Simulation summary

Sr-doped m-Hf0.5Zr0.5O2 (P21/c), 6.25 cat% Sr, with 3.12% compensating O vacancies, clamped to the polar phase's (001) plane at -2% biaxial strain, in its own lowest orientation, one quasi-random Hf15Zr15Sr2O62 cell
functional: HSE06 on r2SCAN+rVV10 geometries
remark: not checked against measurements
energy relative to the polar Pca21 film: -25.8 meV per formula unit

P42/nmc tetragonal ZrO2:N (3.12% of anion sites) with charge-compensating V_O (1.56% of O sites), clamped to the polar phase's (111) plane at 0% biaxial strain, in its own lowest orientation, Zr32O61N2 cell
functional: DFT (PBEsol)
remark: the same calculation in r2SCAN+rVV10 missed its lab check
energy relative to the polar Pca21 film: 12.6 meV per formula unit